[HSE06] ferroelectric alpha-Br4K2Zn, neutral V(Br) defect (site 4 of 4), 28-atom supercell, elemental reference states (remark: doubtful: it includes the strain energy of another functional's geometry): formation energy = 3.43 eV